Computed values

aqueous-phase [B(C2H4NO2)(OH)2], tetrahedral, singlet, ligand bound by 1 amine N and 1 carboxyl O; ligand, in any protonation state: glycinate
functional: B3LYP-D4/C-PCM with no outer waters
boron–carboxyl oxygen bond length: 1.524 Å
bond length d(B–N) to the amine donor: 1.637 Å
minimum boron–oxygen bond length to an OH ligand: 1.423 Å
maximum B–O bond length to a hydroxide ligand: 1.428 Å

aqueous [B(C2O4)(OH)2]⁻ ion, tetrahedral, singlet, ligand bound by 2 carboxyl O; ligand, in any protonation state: oxalate
functional: B3LYP-D4/C-PCM with no outer waters
boron–carboxyl oxygen bond length: 1.544 Å
B–O(hydroxide) bond distance: 1.423 Å